First-principles data

DFT (r2SCAN) gives LiAlSi3C4 [#186] a formation energy per atom of -0.14 eV/atom.
DFT (r2SCAN) predicts that Si3B3O9N [#188] has a formation energy per atom of -2.58 eV/atom.
r²SCAN+U gives CdZn3Ni4Pd2Pt2O16 [C2] a formation energy per atom of -1.15 eV/atom.
r²SCANh predicts that NaNbO3 [#148] has a formation energy per atom of -2.72 eV/atom. Experiment gives NaNbO3 (Pbcm) a formation enthalpy of -1315.9 kJ/mol (298 K).
DFT (r2SCAN) predicts that InNbS2 [#187] has a formation energy per atom of -1.04 eV/atom.
r²SCAN+rVV10 predicts that Mg2Sb2Te5 [P-3m1] has a formation energy per atom of -0.51 eV/atom.
hybrid DFT (HSE06) predicts that SiP2 [#62] has a formation energy per atom of -0.12 eV/atom.
DFT (LDA) predicts that Rb3Au3Zn4 [#164] has a formation energy per atom of -0.15 eV/atom.
DFT (r2SCAN) gives CsNpO4 [#57] a formation energy per atom of -2.63 eV/atom.
r²SCAN+rVV10 predicts that Ti3Ru2OsP3 [Amm2] has a formation energy per atom of -1.05 eV/atom.
r²SCAN+rVV10 predicts that Sr2HfTiO6 [#87] has a formation energy per atom of -3.61 eV/atom.
DFT (r2SCAN) gives Ga13O6Se9 [#5] a formation energy per atom of -1.13 eV/atom.